Formula	Symmetry	System	Theory	Result
monoclinic barium calcium tantalum sulfide (Ba2CaTaS6)	C2/m	-	OFR2	density of states within about 0.2 eV of the Fermi level 0.726 states/eV per atom
trigonal barium lanthanum selenide (BaLa2Se3)	P-3m1	-	WC	density of states within about 0.2 eV of the Fermi level 0.466 states/eV per atom
cubic LaYInCd intermetallic	F-43m	-	DFT (LDA)	density of states within about 0.2 eV of the Fermi level 0.988 states/eV per atom; mean Fermi velocity 2.390 10⁵ m/s
tetragonal Ni2AuCd intermetallic	P4/mmm	-1% uniaxial strain along [100]	DFT (PBEsol)	density of states within about 0.2 eV of the Fermi level 1.036 states/eV per atom; mean Fermi velocity 2.784 10⁵ m/s; energy relative to the unstrained cell 0.483 meV/atom; uniaxial stress, positive in tension -0.789 GPa
tetragonal HfZrSn intermetallic	P4/nmm	-	BEEF-vdW	density of states within about 0.2 eV of the Fermi level 0.770 states/eV per atom
tetragonal Rh5Cu intermetallic	P4/mmm	-	hybrid DFT (HSE06)	density of states within about 0.2 eV of the Fermi level 0.872 states/eV per atom
ZrTiSi	I4/mmm	-	DFT (LDA)	density of states within about 0.2 eV of the Fermi level 0.932 states/eV per atom
hexagonal YZrPt4Al2 intermetallic	P-6m2	-	WC	density of states within about 0.2 eV of the Fermi level 0.566 states/eV per atom
Hf2NbAlC4	Pmmm	on the lattice of Hf2ZrAlC4	hybrid DFT (HSE06)	density of states within about 0.2 eV of the Fermi level 0.102 states/eV per atom
FePtRhGe	F-43m	-	LDA (VWN)	density of states within about 0.2 eV of the Fermi level 1.449 states/eV per atom; mean Fermi velocity 2.252 10⁵ m/s; spin polarisation near the Fermi level -53.49 %; largest spin moment on one atom 2.811 μB
rhombohedral dimolybdenum nitride (Mo2N)	R-3m	-	hybrid DFT (HSE06)	density of states within about 0.2 eV of the Fermi level 0.389 states/eV per atom; mean Fermi velocity 4.975 10⁵ m/s
rhombohedral Mo2Ti3Mn intermetallic	R-3m	-	r2SCAN+rVV10	density of states within about 0.2 eV of the Fermi level 0.927 states/eV per atom
Mg3YPd4	P4/mmm	-	OFR2	density of states within about 0.2 eV of the Fermi level 0.354 states/eV per atom
tetragonal CaAgGaAl2 intermetallic	I4mm	-	DFT (PBEsol)	density of states within about 0.2 eV of the Fermi level 0.347 states/eV per atom; Drude plasma energy (mean over directions) 5.304 eV; Drude plasma energy (in the basal plane) 5.387 eV; Drude plasma energy (along c) 5.135 eV; resistivity times mean free path, ρλ (mean over directions) 14.15 10⁻¹⁶ Ω m²; resistivity times mean free path, ρλ (in the basal plane) 14.26 10⁻¹⁶ Ω m²
CuIn2	I4/mcm	on the lattice of AuIn2	DFT (r2SCAN)	density of states within about 0.2 eV of the Fermi level 0.388 states/eV per atom
cubic TiRuRhMg intermetallic	F-43m	on the lattice of TiRuRhIn	revTPSS	density of states within about 0.2 eV of the Fermi level 0.654 states/eV per atom; mean Fermi velocity 4.637 10⁵ m/s